periodic (111) heterostructure of alternating BaTiO3 and CaTiO3 perovskite layers, 2 and 2 cation planes in turn, stress-free, space group R3, pseudocubic axes a ≤ b ≤ c; r2SCAN+rVV10 (remark: not checked against measurements); mean Ti polar displacement along the a axis: 0.089 Å; mean polar off-centring of titanium along the b axis: 0.090 Å; average Ti polar off-centering along c: 0.090 Å
rutile-type TiO2 with 1 B on the Ti sublattice and 1 F on the O sublattice per 16-formula-unit cell, lowest arrangement found, stress-free, space group P1, the ideal rutile cell's axes a ≤ b; GGA-PBEsol (remark: not checked against measurements; the rutile cell can't hold a distortion that may lower it; undoped rutile TiO2 comes out much too soft; includes local shifts around the defects); mean Ti polar displacement along the a axis: 0.005 Å; mean polar off-centring of titanium along the b axis: 0.023 Å; average Ti polar off-centering along c: 0.021 Å
Sr-site-substituted SrTiO3 in the perovskite structure (4 Ba per 8 f.u.), one quasi-random cell, (110) film clamped to the lattice of SrRuO3, space group Ama2, pseudocubic axes a ≤ b; LDA (remark: not checked against measurements; functionals give different space groups; for one orientation of the dopants; omits the quantum motion that keeps real SrTiO3 non-polar; includes local shifts around the defects); mean Ti polar displacement along the a axis: 0.054 Å; mean polar off-centring of titanium along the b axis: 0.054 Å; average Ti polar off-centering along c: 0.000 Å
perovskite SrTiO3 with 6 Ba for Sr and 6 Hf for Ti in 8 formula units, one quasi-random cell, stress-free, space group Cm, pseudocubic axes a ≤ b ≤ c; r2SCAN+rVV10 (remark: not checked against measurements; omits the quantum motion that keeps real SrTiO3 non-polar; includes local shifts around the defects); mean Ti polar displacement along the a axis: 0.033 Å; mean polar off-centring of titanium along the b axis: 0.033 Å; average Ti polar off-centering along c: 0.156 Å
perovskite (BaTiO3)_8 containing 1 Ti-site Sc and 1 O-site F, lowest arrangement found, stress-free, space group Cm, pseudocubic axes a ≤ b ≤ c; LDA (remark: not checked against measurements; includes local shifts around the defects); mean Ti polar displacement along the a axis: 0.060 Å; mean polar off-centring of titanium along the b axis: 0.060 Å; average Ti polar off-centering along c: 0.124 Å
rutile TiO2 with 1 Pb for Ti and 2 F for O in 16 formula units, lowest arrangement found, stress-free, space group C2, the ideal rutile cell's axes a ≤ b; GGA-PBEsol (remark: not checked against measurements; the rutile cell can't hold a distortion that may lower it; undoped rutile TiO2 comes out much too soft; includes local shifts around the defects); mean Ti polar displacement along the a axis: 0.007 Å; mean polar off-centring of titanium along the b axis: 0.007 Å; average Ti polar off-centering along c: 0.000 Å
rutile-type TiO2 with 1 La on the Ti sublattice and 1 Cl on the O sublattice per 16-formula-unit cell, lowest arrangement found, stress-free, space group P1, the ideal rutile cell's axes a ≤ b; LDA (remark: not checked against measurements; the rutile cell can't hold a distortion that may lower it; functionals disagree on whether it's polar; undoped rutile TiO2 comes out much too soft; includes local shifts around the defects); mean Ti polar displacement along the a axis: 0.092 Å; mean polar off-centring of titanium along the b axis: 0.080 Å; average Ti polar off-centering along c: 0.008 Å
rutile-type TiO2 with 1 In on the Ti sublattice and 1 Cl on the O sublattice per 16-formula-unit cell, lowest arrangement found, stress-free, space group Cm, the ideal rutile cell's axes a ≤ b; LDA (remark: not checked against measurements; the rutile cell can't hold a distortion that may lower it; undoped rutile TiO2 comes out much too soft; includes local shifts around the defects); mean Ti polar displacement along the a axis: 0.012 Å; mean polar off-centring of titanium along the b axis: 0.028 Å; average Ti polar off-centering along c: 0.000 Å
rutile cell of 16 TiO2 formula units with 1 Ti replaced with Pb and 2 H inserted interstitially, lowest arrangement found, stress-free, space group P1, the ideal rutile cell's axes a ≤ b; r2SCAN+rVV10 (remark: not checked against measurements; the rutile cell can't hold a distortion that may lower it; undoped rutile TiO2 comes out much too soft; includes local shifts around the defects); mean Ti polar displacement along the a axis: 0.006 Å; mean polar off-centring of titanium along the b axis: 0.033 Å; average Ti polar off-centering along c: 0.005 Å; ionic polarization calculated from formal charges: 6.7 μC/cm2
rutile TiO2:B (3 B_Ti + 1 B_i per 12 f.u.), lowest arrangement found, stress-free, space group P1, the ideal rutile cell's axes a ≤ b; GGA-PBEsol (remark: not checked against measurements; the rutile cell is partly reconstructed; the rutile cell can't hold a distortion that may lower it; undoped rutile TiO2 comes out much too soft; includes local shifts around the defects); mean Ti polar displacement along the a axis: 0.017 Å; mean polar off-centring of titanium along the b axis: 0.003 Å; average Ti polar off-centering along c: 0.030 Å